Simulation summary

Calculations on Ni4CoAl5 in P4/mmm with GGA-PBEsol yield a volume of 11.6 Å³/atom.

With r²SCAN, we obtain for Li₁₀SiP₂Se₁₂ in P4₂mc a volume of 22.5 Å³/atom.

With vdW-DF2, we obtain for HfAg in P4/nmm a volume of 21.1 Å³/atom.

With GGA-PBEsol, we obtain for Sc₄HfTaCo₆ in I4/mmm a volume of 14.7 Å³/atom.

Calculations on ordered TiS₀.₅Se₁.₅ in Pmm2 with r2SCAN+rVV10 yield a volume of 21.7 Å³/atom.

Calculations on ZrFe₄Al₈ in I4/mmm (at a pressure of 5 GPa) with MACE-MPA-0 (machine-learned potential) yield a volume of 13.6 Å³/atom.

Calculations on Sr2SnGeO6 in C2/m with GGA-PBEsol yield a volume of 12.1 Å³/atom.

Calculations on AlInTe₃ in R3m with rev-vdW-DF2 yield a volume of 31.8 Å³/atom.

With r²SCAN, we obtain for TiCo in Pm-3m (remark: not the ground state) a volume of 13.3 Å³/atom.

Calculations on HfScIr2 in P4/mmm with GGA-PBEsol yield a volume of 16.8 Å³/atom.

Calculations on Y3C2 in R-3m (+0.8% biaxial strain in the (11-20) plane) with SevenNet-0 (machine-learned potential) yield a volume of 21.1 Å³/atom.

With PET-OMat-S (machine-learned potential), we obtain for NiCd₃ in Pm3̄m a volume of 18.2 Å³/atom.

With PET-OMat-S (machine-learned potential), we obtain for MnCr6Al6 in Immm a volume of 14.1 Å³/atom.

Calculations on TaMo₁₅ in Pm3̄m (biaxial ε_∥ = +1.5%, (001) plane) with r²SCAN yield a volume of 16.1 Å³/atom.

With r²SCAN, we obtain for In₂Al₅P₃As₄ in R3m (at a pressure of 3 GPa) a volume of 22.5 Å³/atom.

With MACE-MPA-0 (machine-learned potential), we obtain for Y₃Co₇Au₂ in R3̄m a volume of 16.0 Å³/atom.